Computed values

We ran hybrid DFT (HSE06) on the complex formed by the N self-interstitial and the N self-interstitial (N$_\text{i}$–N$_\text{i}$) in aluminum nitride AlN (charge -1, spin 1/2, about C1 symmetry, nucleus: Al with 5 N at 1.93 to 2.04 Å, 2.04 Å from the atom with the most spin) and found that its quadrupole coupling eQVzz/h of ²⁷Al is -1.99 MHz, its field-gradient asymmetry η is 0.83, its net spin on the atom (in its Voronoi cell) is 0.015 electrons, its net s spin on the atom (in its PAW sphere) is -0.001 electrons, its net p spin on the atom (in its PAW sphere) is 0.005 electrons and its net d spin on the atom (in its PAW sphere) is 0.007 electrons.